Simulation summary

## Pb3GeS4 in P4/mmm
r2SCAN results
orientationally averaged effective hole mass (harmonic average): 0.133 mₑ

## AlAs, uniaxial [111] strain of +0.75%
WC results
orientationally averaged effective hole mass (harmonic average): 0.229 mₑ

## AlN
GLLB-SC results
orientationally averaged effective hole mass (harmonic average): 0.759 mₑ

## trigonal Sn2TiS3Se3 in #156
optB88-vdW results
orientationally averaged effective hole mass (harmonic average): 0.218 mₑ

## orthorhombic HfGeSi2O8 in #44, +2% (001) biaxial strain
PBEsol results
orientationally averaged effective hole mass (harmonic average): 1.676 mₑ
energy difference ΔE with respect to the unstrained lattice: 8.591 meV/atom
mean in-plane stress σ∥ (positive = tensile): 7.199 GPa

## triclinic ordered ZrBr2.5Cl1.5 in #1, -2.4% (010) biaxial strain
LDA results
remark: doubtful
orientationally averaged effective hole mass (harmonic average): 1.185 mₑ

## Zn2Ge2AsP3 in C2
r2SCAN results
orientationally averaged effective hole mass (harmonic average): 0.210 mₑ

## monoclinic Sn3Zn5Se7Te in #6
rev-vdW-DF2 results
orientationally averaged effective hole mass (harmonic average): 0.769 mₑ

## In4Se3S in P3m1
LDA results
remark: doubtful: the gap is so narrow that the bands may be inverted
orientationally averaged effective hole mass (harmonic average): 0.093 mₑ

## tetragonal MgLaYO4 in #107
LDA results
remark: doubtful
orientationally averaged effective hole mass (harmonic average): 1.601 mₑ

## rutile MnF2, lattice parameters set to FeF2 values
PBEsol results
remark: doubtful
orientationally averaged effective hole mass (harmonic average): 4.817 mₑ

## ZnSn5O6 in P4mm
PBE+D3(BJ) results
orientationally averaged effective hole mass (harmonic average): 1.257 mₑ

## YTiAl2O6 in I-42m
r2SCAN results
orientationally averaged effective hole mass (harmonic average): 2.150 mₑ
max. atomic spin moment ms: 0.754 μB

## rhombohedral ordered Sc0.6In0.4N in #166, -1.2% (0001) biaxial strain
PBEsol results
orientationally averaged effective hole mass (harmonic average): 0.402 mₑ
energy difference ΔE with respect to the unstrained lattice: 5.104 meV/atom
mean in-plane stress σ∥ (positive = tensile): -5.672 GPa

## rhombohedral CsGeCl3 in #160
PBEsol results
orientationally averaged effective hole mass (harmonic average): 0.145 mₑ

## rhombohedral ordered Mg0.5Cd0.5Sn0.5Ge0.5O3 in #146
GLLB-SC results
orientationally averaged effective hole mass (harmonic average): 2.159 mₑ

## orthorhombic HfSiO4 in #69
PBEsol results
remark: doubtful
orientationally averaged effective hole mass (harmonic average): 1.764 mₑ

## rhombohedral ordered LiTa0.5Nb0.5O3 in #146, +2.25% (0001) biaxial strain
PBE results
remark: doubtful
orientationally averaged effective hole mass (harmonic average): 2.056 mₑ

## InBN2 in R3m
PBE results
orientationally averaged effective hole mass (harmonic average): 0.347 mₑ

## ordered BiBr0.5I0.5Cl2, sheet, both in-plane lattice constants changed by +1.5%
PBE results
orientationally averaged effective hole mass (harmonic average): 3.126 mₑ

## monoclinic ZnSnO3 in #12
PBE results
remark: doubtful
orientationally averaged effective hole mass (harmonic average): 2.882 mₑ

## tetragonal Sr2BiNbO6 in #87
PBEsol results
orientationally averaged effective hole mass (harmonic average): 0.425 mₑ

## tetragonal CaNb2O6 in #136, -3.6% (001) biaxial strain
PW91 results
orientationally averaged effective hole mass (harmonic average): 2.322 mₑ

## orthorhombic KLaHf2O6 in #38
PBEsol results
orientationally averaged effective hole mass (harmonic average): 1.333 mₑ